DFT results

We ran rev-vdW-DF2 on In(NO2)Cl2 (Imm2) and found that its magnetic moment per atom is 0.00 μ_B/atom.

When orthorhombic TlI is calculated with HSE06, the calculated direct band gap is 2.62 eV. Experimentally, it has a band gap of 2.79 eV.

When tetragonal Pt₄Al₅Si₃ (P4̄2m) (wavelength: 585, thickness: 10) is calculated with PBEsol, the minimum plasma energy over polarizations is 5.48 eV and the second-largest principal plasma energy ħω_p as a fraction of the largest is 1.

We ran r2SCAN+rVV10 on orthorhombic K₂GeAs₂ (Ibam) and found that its lowest zone-center optical phonon frequency is 67 cm-1 and its highest Γ-point phonon frequency including LO–TO splitting is 276 cm-1.

When rhombohedral Sc₂Se₃ (R3̄m) is calculated with r2SCAN, the static ε_r is 16.5.

When LiMg2Ni2Sb2 (R3m) is calculated with r2SCAN, the heat of formation is -0.44 eV atom⁻¹.

When Ba2AgF7 (P-1) is calculated with G0W0@r2SCAN, before the exciton, the calculated fundamental gap from G0W0 without electron–hole interaction is 3.79 eV.

We ran r2SCAN on orthorhombic RuIrB₄ (Pmm2) and found that its magnetic moment per atom is 0.00 μ_B/atom.